Simulation summary

- TiSnS₃Se (No. 8): GAM density of states within about 0.2 eV of the Fermi level 0.207 states/eV per atom
- PdGaO2 (R-3m): MACE-MPA-0 (machine-learned potential) formation energy -1.31 eV per atom
- RuAl8 (I4/mmm), (100) surface, 12.6 Å film: r2SCAN meta-GGA surface energy 1.05 J/m²
- titanium carbide (Ti₈C₅) (No. 166), Ge on the C site (Ge_{C}) (site 3 of 3), 1 out of 10: HSE06 hybrid DFT substitution energy 4.54 eV
- sodium manganese tin selenide (Na₂MnSnSe₄) (No. 81), neutral Na-on-Mn antisite (Na_{Mn}), simulation box of 32 atoms: r2SCAN meta-GGA mean outward shift of the defect site's first shell of neighbours 0.344 Å, largest shift of a host atom 1.466 Å
- Ge₂HfTiO₆(112̄0) (No. 160), d_slab = 8.4 Å: DFT (PBEsol) surface energy 0.79 J/m²
- Ba-Pd-Cu compound Ba₃Pd₂Cu₂ (No. 12): PET-OMat-S (machine-learned potential) lowest optical phonon at the zone centre (negative if imaginary) 49.59 cm⁻¹
- TaMo2 (P-3m1), neutral Mo vacancy (next to 8 Mo), 36-atom cell, Mo-rich: r2SCAN meta-GGA formation energy 4.81 eV
- NbPt4Pd2 (C2/m), (110) surface, 10.7 Å film: r2SCAN+SOC work function 5.07 eV
- sodium iron fluoride (NaFeF₃) (No. 62), (100) surface, d_slab = 11.3 Å: HSE06 hybrid DFT electron affinity 2.10 eV
- tantalum silicide (TaSi₂) (No. 151), vanadium on the Si site, 1 out of 18: HISS density of states within about 0.4 eV of the Fermi level 0.249 states/eV per atom
- Ti-Nb-Sn compound TiNb₂Sn (No. 131), Zr on the Nb site (Zr_{Nb}), 1 out of 16: DFT-LDA density of states within about 0.4 eV of the Fermi level 1.260 states/eV per atom